Computed values

Crystal	Space group	System	Theory	Remark	Result
Cs2CoSeSF	Cm	-	PBEsol	doubtful: it relaxed to a cell whose proportions differ from the given one's by over 8%	calculated band gap Eg 0.8 eV
Sr2NaO2I	R-3m, rhombohedral	lattice parameters set to Sr2AgO2I values	HSEsol	-	calculated band gap Eg 2.6 eV
AuAgCl6	P312	+2.25% biaxial strain in the (0001) plane, other dimensions held	PBEsol0	-	calculated band gap Eg 1.8 eV
C2H8Cl2N4Se2Zn	P-1, triclinic	-	DD-RSH-CAM	-	calculated band gap Eg 6.4 eV
InZnVF6	P312, trigonal	treated as non-magnetic	WC	doubtful: it includes the strain energy of another functional's geometry	relative energy vs. FM start 962.4 meV per V atom
NbCo	Pnma, orthorhombic	-	r2SCAN	-	N(E) within ~0.4 eV of EF 1.004 states/eV per atom; total-energy difference E − E_Pmma -2.39 meV/atom
CaZnBiSb	I4/mmm, tetragonal	lattice parameters set to SrZnBiSb values	r2SCAN	-	average nearest-neighbour interatomic distance 3.071 Å; average distance from the Ca site to its 12 nearest neighbors 3.587 Å
In6GaAs7	R3	-	HISS	-	calculated direct band gap 0.919 eV; orientationally averaged effective hole mass (harmonic average) 0.111 m0